HfPtAl [P6̄2m], structure optimized with r2SCAN by LAK + Boltzmann transport with a constant relaxation time (remark: the same calculation in r2SCAN missed its lab check on Hall coefficients for a constant mean free path; so anisotropic that a polycrystal's value can lie far from the mean) => low-field Hall coefficient R0 for H ∥ a at T = 295 K 6.36 ×10⁻¹⁰ m³/C, low-field ordinary Hall coefficient RH at 295 K for B ∥ c 11.7 ×10⁻¹⁰ m³/C, ordinary RH at 295 K (low-field limit, directional average, negative if electron-like) 8.14 ×10⁻¹⁰ m³/C
Pt₅TlSi [P4/mmm], structure optimized with r2SCAN by HSE06 + Boltzmann transport with a constant mean free path (remark: the same calculation in r2SCAN missed its lab check) => low-field Hall coefficient R0 for H ∥ a at T = 295 K 5.19 ×10⁻¹⁰ m³/C, low-field ordinary Hall coefficient RH at 295 K for B ∥ c 2.60 ×10⁻¹⁰ m³/C, ordinary RH at 295 K (low-field limit, directional average, negative if electron-like) 4.33 ×10⁻¹⁰ m³/C
Li₂PdAl [F4̄3m], structure optimized with r2SCAN by r2SCAN with spin–orbit coupling + Boltzmann transport with a constant relaxation time (remark: the same calculation in r2SCAN missed its lab check on Hall coefficients for a constant mean free path; the mean Hall coefficient's sign depends on the scattering that is assumed) => 295 K ordinary Hall coeff. (low field, − for electrons, + for holes) 0.478 ×10⁻¹⁰ m³/C
LiIrGa₂ [Fm3̄m], structure optimized with r2SCAN by PBEsol + Boltzmann transport with a constant mean free path (remark: the same calculation in r2SCAN missed its lab check) => 295 K ordinary Hall coeff. (low field, − for electrons, + for holes) 0.279 ×10⁻¹⁰ m³/C
In₅Bi₃ [I4/mcm], structure optimized with r2SCAN by PBEsol + Boltzmann transport with a constant relaxation time (remark: the same calculation in r2SCAN missed its lab check on Hall coefficients for a constant mean free path; without dispersion, so weakly bound layers or chains may lie too far apart; a component's sign depends on the scattering that is assumed; may not be converged) => low-field Hall coefficient R0 for H ∥ a at T = 295 K -2.97 ×10⁻¹⁰ m³/C, low-field ordinary Hall coefficient RH at 295 K for B ∥ c 0.212 ×10⁻¹⁰ m³/C, ordinary RH at 295 K (low-field limit, directional average, negative if electron-like) -1.91 ×10⁻¹⁰ m³/C
CaRh₃B₂ [P6/mmm], structure optimized with r2SCAN by HSE06 + Boltzmann transport with a constant mean free path (remark: the same calculation in r2SCAN missed its lab check; a component's sign depends on the scattering that is assumed) => low-field Hall coefficient R0 for H ∥ a at T = 295 K 2.66 ×10⁻¹⁰ m³/C, low-field ordinary Hall coefficient RH at 295 K for B ∥ c 3.10 ×10⁻¹⁰ m³/C, ordinary RH at 295 K (low-field limit, directional average, negative if electron-like) 2.81 ×10⁻¹⁰ m³/C
Pd₅Cu₅B₂ [F4̄3m], structure optimized with r2SCAN by r2SCAN + Boltzmann transport with a constant mean free path (remark: this method missed its lab check; may not be converged; the bands' parts of the mean Hall coefficient nearly cancel, so unequal scattering could change even its sign) => 295 K ordinary Hall coeff. (low field, − for electrons, + for holes) -1.99 ×10⁻¹⁰ m³/C
Hf₃Sb [I4̄], structure optimized with r2SCAN by HSE06 + Boltzmann transport with a constant relaxation time (remark: the same calculation in r2SCAN missed its lab check on Hall coefficients for a constant mean free path; so anisotropic that a polycrystal's value can lie far from the mean) => low-field Hall coefficient R0 for H ∥ a at T = 295 K -17.4 ×10⁻¹⁰ m³/C, low-field ordinary Hall coefficient RH at 295 K for B ∥ c -14.2 ×10⁻¹⁰ m³/C, ordinary RH at 295 K (low-field limit, directional average, negative if electron-like) -16.3 ×10⁻¹⁰ m³/C
C15 LuNi₂, structure optimized with r2SCAN by LAK + Boltzmann transport with a constant mean free path (remark: the same calculation in r2SCAN missed its lab check) => 295 K ordinary Hall coeff. (low field, − for electrons, + for holes) 1.79 ×10⁻¹⁰ m³/C
CaGa₂Al₂ [I4/mmm], structure optimized with r2SCAN by r2SCAN + Boltzmann transport with a constant mean free path (remark: this method missed its lab check; the mean Hall coefficient's sign depends on the scattering that is assumed; the bands' parts of the mean Hall coefficient nearly cancel, so unequal scattering could change even its sign; so anisotropic that a polycrystal's value can lie far from the mean) => low-field Hall coefficient R0 for H ∥ a at T = 295 K 1.47 ×10⁻¹⁰ m³/C, low-field ordinary Hall coefficient RH at 295 K for B ∥ c -3.14 ×10⁻¹⁰ m³/C, ordinary RH at 295 K (low-field limit, directional average, negative if electron-like) -0.065 ×10⁻¹⁰ m³/C
Li2AuIn [F-43m] by RPBE + Boltzmann transport with electron-phonon scattering (remark: the same calculation in r2SCAN missed its lab check on Hall coefficients for a constant mean free path; the phonons aren't converged) => 295 K ordinary Hall coeff. (low field, − for electrons, + for holes) 1.42 ×10⁻¹⁰ m³/C, lattice-scattering-limited Hall mobility at 295 K 12 cm²/(V s)
BaSn [Cmcm], r2SCAN structure, axes c < a < b by HSE06 + Boltzmann transport with a constant relaxation time (remark: the same calculation in r2SCAN missed its lab check on Hall coefficients for a constant mean free path; the mean Hall coefficient's sign depends on the scattering that is assumed; so anisotropic that a polycrystal's value can lie far from the mean) => low-field Hall coefficient R0 for H ∥ a at T = 295 K 11.7 ×10⁻¹⁰ m³/C, ordinary Hall effect (OHE) coefficient in a weak b-axis magnetic field at 295 K (negative for electrons) 89.1 ×10⁻¹⁰ m³/C, low-field ordinary Hall coefficient RH at 295 K for B ∥ c -10.7 ×10⁻¹⁰ m³/C, ordinary RH at 295 K (low-field limit, directional average, negative if electron-like) 30.1 ×10⁻¹⁰ m³/C
BaAl₂Si₂ [Pnma], r2SCAN-optimized geometry with lattice parameters b < a < c by HSE06 + Boltzmann transport with a constant mean free path (remark: the same calculation in r2SCAN missed its lab check; its Fermi surface is small, so slight doping could change this greatly; the mean Hall coefficient's sign depends on the scattering that is assumed; so anisotropic that a polycrystal's value can lie far from the mean) => low-field Hall coefficient R0 for H ∥ a at T = 295 K 242 ×10⁻¹⁰ m³/C, ordinary Hall effect (OHE) coefficient in a weak b-axis magnetic field at 295 K (negative for electrons) 28.0 ×10⁻¹⁰ m³/C, low-field ordinary Hall coefficient RH at 295 K for B ∥ c -116 ×10⁻¹⁰ m³/C, ordinary RH at 295 K (low-field limit, directional average, negative if electron-like) 51.3 ×10⁻¹⁰ m³/C
Ti₂AlC MAX phase [P6₃/mmc] by r2SCAN + Boltzmann transport with electron-phonon scattering (remark: this method missed its lab check on Hall coefficients for a constant mean free path; so anisotropic that a polycrystal's value can lie far from the mean) => low-field Hall coefficient R0 for H ∥ a at T = 295 K -4.13 ×10⁻¹⁰ m³/C, low-field ordinary Hall coefficient RH at 295 K for B ∥ c 1.68 ×10⁻¹⁰ m³/C, ordinary RH at 295 K (low-field limit, directional average, negative if electron-like) -2.20 ×10⁻¹⁰ m³/C, phonon-limited μH at 295 K (from directional averages) 20 cm²/(V s)
SrPt₃Al₂ [P6/mmm], structure optimized with r2SCAN by HSE06 + Boltzmann transport with a constant mean free path (remark: the same calculation in r2SCAN missed its lab check; so anisotropic that a polycrystal's value can lie far from the mean) => low-field Hall coefficient R0 for H ∥ a at T = 295 K 4.16 ×10⁻¹⁰ m³/C, low-field ordinary Hall coefficient RH at 295 K for B ∥ c -8.49 ×10⁻¹⁰ m³/C, ordinary RH at 295 K (low-field limit, directional average, negative if electron-like) -0.057 ×10⁻¹⁰ m³/C
Pd₂In [Pnma], r2SCAN-optimized geometry with lattice parameters b < a < c by PBEsol + Boltzmann transport with a constant relaxation time (remark: the same calculation in r2SCAN missed its lab check on Hall coefficients for a constant mean free path; the mean Hall coefficient's sign depends on the scattering that is assumed; so anisotropic that a polycrystal's value can lie far from the mean) => low-field Hall coefficient R0 for H ∥ a at T = 295 K 0.792 ×10⁻¹⁰ m³/C, ordinary Hall effect (OHE) coefficient in a weak b-axis magnetic field at 295 K (negative for electrons) -1.53 ×10⁻¹⁰ m³/C, low-field ordinary Hall coefficient RH at 295 K for B ∥ c 1.92 ×10⁻¹⁰ m³/C, ordinary RH at 295 K (low-field limit, directional average, negative if electron-like) 0.394 ×10⁻¹⁰ m³/C
Cu3Au-type ZrIr₃, structure optimized with r2SCAN by r2SCAN with spin–orbit coupling + Boltzmann transport with a constant mean free path (remark: the same calculation in r2SCAN missed its lab check) => 295 K ordinary Hall coeff. (low field, − for electrons, + for holes) 1.65 ×10⁻¹⁰ m³/C
Zr₅Pb₃Sn [P6₃/mcm], structure optimized with r2SCAN by LAK + Boltzmann transport with a constant relaxation time (remark: the same calculation in r2SCAN missed its lab check on Hall coefficients for a constant mean free path; so anisotropic that a polycrystal's value can lie far from the mean) => low-field Hall coefficient R0 for H ∥ a at T = 295 K -2.14 ×10⁻¹⁰ m³/C, low-field ordinary Hall coefficient RH at 295 K for B ∥ c 6.97 ×10⁻¹⁰ m³/C, ordinary RH at 295 K (low-field limit, directional average, negative if electron-like) 0.897 ×10⁻¹⁰ m³/C
B2 LaAg by RPBE + Boltzmann transport with electron-phonon scattering (remark: the same calculation in r2SCAN missed its lab check on Hall coefficients for a constant mean free path; the lattice has imaginary phonons at 295 K in one or more functionals; the phonons aren't converged) => 295 K ordinary Hall coeff. (low field, − for electrons, + for holes) 2.00 ×10⁻¹⁰ m³/C, lattice-scattering-limited Hall mobility at 295 K 6.5 cm²/(V s)
C54 TiGe2 [Fddd], r2SCAN structure, axes a < b < c by PBEsol + Boltzmann transport with a constant mean free path (remark: the same calculation in r2SCAN missed its lab check; the mean Hall coefficient's sign depends on the scattering that is assumed) => low-field Hall coefficient R0 for H ∥ a at T = 295 K 2.37 ×10⁻¹⁰ m³/C, ordinary Hall effect (OHE) coefficient in a weak b-axis magnetic field at 295 K (negative for electrons) 1.80 ×10⁻¹⁰ m³/C, low-field ordinary Hall coefficient RH at 295 K for B ∥ c 1.23 ×10⁻¹⁰ m³/C, ordinary RH at 295 K (low-field limit, directional average, negative if electron-like) 1.80 ×10⁻¹⁰ m³/C
SrGaGe [P63/mmc], r2SCAN structure by r2SCAN with spin–orbit coupling + Boltzmann transport with a constant relaxation time (remark: the same calculation in r2SCAN missed its lab check on Hall coefficients for a constant mean free path; the mean Hall coefficient's sign depends on the scattering that is assumed) => low-field Hall coefficient R0 for H ∥ a at T = 295 K -3.86 ×10⁻¹⁰ m³/C, low-field ordinary Hall coefficient RH at 295 K for B ∥ c -2.85 ×10⁻¹⁰ m³/C, ordinary RH at 295 K (low-field limit, directional average, negative if electron-like) -3.52 ×10⁻¹⁰ m³/C
BaAg₂Ge₂ [I4/mmm], structure optimized with r2SCAN by r2SCAN with spin–orbit coupling + Boltzmann transport with a constant relaxation time (remark: the same calculation in r2SCAN missed its lab check on Hall coefficients for a constant mean free path) => low-field Hall coefficient R0 for H ∥ a at T = 295 K 0.458 ×10⁻¹⁰ m³/C, low-field ordinary Hall coefficient RH at 295 K for B ∥ c -0.487 ×10⁻¹⁰ m³/C, ordinary RH at 295 K (low-field limit, directional average, negative if electron-like) 0.143 ×10⁻¹⁰ m³/C
AlB2-type magnesium diboride [P6/mmm], structure optimized with r2SCAN by PBEsol + Boltzmann transport with a constant mean free path (remark: the same calculation in r2SCAN missed its lab check) => low-field Hall coefficient R0 for H ∥ a at T = 295 K 0.009 ×10⁻¹⁰ m³/C, low-field ordinary Hall coefficient RH at 295 K for B ∥ c 2.71 ×10⁻¹⁰ m³/C, ordinary RH at 295 K (low-field limit, directional average, negative if electron-like) 0.910 ×10⁻¹⁰ m³/C
MoSi2-type Ti2Pd [I4/mmm], r2SCAN structure by LAK + Boltzmann transport with a constant relaxation time (remark: the same calculation in r2SCAN missed its lab check on Hall coefficients for a constant mean free path) => low-field Hall coefficient R0 for H ∥ a at T = 295 K 0.795 ×10⁻¹⁰ m³/C, low-field ordinary Hall coefficient RH at 295 K for B ∥ c -0.542 ×10⁻¹⁰ m³/C, ordinary RH at 295 K (low-field limit, directional average, negative if electron-like) 0.350 ×10⁻¹⁰ m³/C
Lu₃TlC [Pm3̄m], structure optimized with r2SCAN by r2SCAN + Boltzmann transport with a constant relaxation time (remark: this method missed its lab check on Hall coefficients for a constant mean free path; its Fermi surface is small, so slight doping could change this greatly) => 295 K ordinary Hall coeff. (low field, − for electrons, + for holes) -141 ×10⁻¹⁰ m³/C
BaPtP [P2₁3], structure optimized with r2SCAN by PBEsol + Boltzmann transport with a constant relaxation time (remark: the same calculation in r2SCAN missed its lab check on Hall coefficients for a constant mean free path; the mean Hall coefficient's sign depends on the scattering that is assumed) => 295 K ordinary Hall coeff. (low field, − for electrons, + for holes) -2.38 ×10⁻¹⁰ m³/C
La3MgBi5 [P63/mcm], r2SCAN structure by HSE06 + Boltzmann transport with a constant relaxation time (remark: the same calculation in r2SCAN missed its lab check on Hall coefficients for a constant mean free path; without dispersion, so weakly bound layers or chains may lie too far apart; a component's sign depends on the scattering that is assumed) => low-field Hall coefficient R0 for H ∥ a at T = 295 K 1.35 ×10⁻¹⁰ m³/C, low-field ordinary Hall coefficient RH at 295 K for B ∥ c 30.9 ×10⁻¹⁰ m³/C, ordinary RH at 295 K (low-field limit, directional average, negative if electron-like) 11.2 ×10⁻¹⁰ m³/C
Ta2CrB2 [P4/mbm], r2SCAN structure by r2SCAN with spin–orbit coupling + Boltzmann transport with a constant mean free path (remark: the same calculation in r2SCAN missed its lab check; a component's sign depends on the scattering that is assumed) => low-field Hall coefficient R0 for H ∥ a at T = 295 K -0.493 ×10⁻¹⁰ m³/C, low-field ordinary Hall coefficient RH at 295 K for B ∥ c -14.0 ×10⁻¹⁰ m³/C, ordinary RH at 295 K (low-field limit, directional average, negative if electron-like) -5.00 ×10⁻¹⁰ m³/C
Hf₂Cd [I4/mmm], structure optimized with r2SCAN by r2SCAN + Boltzmann transport with a constant relaxation time (remark: this method missed its lab check on Hall coefficients for a constant mean free path; a component's sign depends on the scattering that is assumed) => low-field Hall coefficient R0 for H ∥ a at T = 295 K 14.1 ×10⁻¹⁰ m³/C, low-field ordinary Hall coefficient RH at 295 K for B ∥ c 0.765 ×10⁻¹⁰ m³/C, ordinary RH at 295 K (low-field limit, directional average, negative if electron-like) 9.65 ×10⁻¹⁰ m³/C
Sc₃Cu₄Ge₄ [Immm], r²SCAN geometry, a < b < c setting by r2SCAN with spin–orbit coupling + Boltzmann transport with a constant relaxation time (remark: the same calculation in r2SCAN missed its lab check on Hall coefficients for a constant mean free path; a component's sign depends on the scattering that is assumed; so anisotropic that a polycrystal's value can lie far from the mean) => low-field Hall coefficient R0 for H ∥ a at T = 295 K 5.92 ×10⁻¹⁰ m³/C, ordinary Hall effect (OHE) coefficient in a weak b-axis magnetic field at 295 K (negative for electrons) -2.05 ×10⁻¹⁰ m³/C, low-field ordinary Hall coefficient RH at 295 K for B ∥ c 10.2 ×10⁻¹⁰ m³/C, ordinary RH at 295 K (low-field limit, directional average, negative if electron-like) 4.71 ×10⁻¹⁰ m³/C
CsCl-type TiRh, structure optimized with r2SCAN by r2SCAN + Boltzmann transport with a constant relaxation time (remark: this method missed its lab check on Hall coefficients for a constant mean free path; the lattice has imaginary phonons at 295 K in one or more functionals) => 295 K ordinary Hall coeff. (low field, − for electrons, + for holes) -0.736 ×10⁻¹⁰ m³/C
MnP-type zirconium monotelluride, r2SCAN-optimized geometry with lattice parameters b < c < a by r2SCAN with spin–orbit coupling + Boltzmann transport with a constant mean free path (remark: the same calculation in r2SCAN missed its lab check) => low-field Hall coefficient R0 for H ∥ a at T = 295 K -20.1 ×10⁻¹⁰ m³/C, ordinary Hall effect (OHE) coefficient in a weak b-axis magnetic field at 295 K (negative for electrons) 9.44 ×10⁻¹⁰ m³/C, low-field ordinary Hall coefficient RH at 295 K for B ∥ c -28.2 ×10⁻¹⁰ m³/C, ordinary RH at 295 K (low-field limit, directional average, negative if electron-like) -12.9 ×10⁻¹⁰ m³/C